First-principles data

When a K atom occupying a Zn lattice site in wurtzite OZn [P6_3mc] (charge 0, spin 1/2, about Cs symmetry, nucleus: Zn with 4 O at 1.96 to 1.99 Å, 3.34 Å from the atom with the most spin, mean of 2 alike) is calculated with PBEsol on HSE06 geometries (remark: another electronic state than HSE06's; the sign means little, as η is near 1), the ⁶⁷Zn electric quadrupole coupling e²qQ/h is 3.19 MHz. When the Zn(Al)–V(Al) pair in 2H-aluminium nitride (charge -1, spin 3/2, about Cs symmetry, nucleus: Zn with 4 N at 1.97 to 2.03 Å, part of the defect, 1.97 Å from the atom with the most spin) is calculated with PBEsol on HSE06 geometries, the ⁶⁷Zn electric quadrupole coupling e²qQ/h is -3.74 MHz and the net unpaired spin inside the atomic Voronoi polyhedron is 0.032 electrons.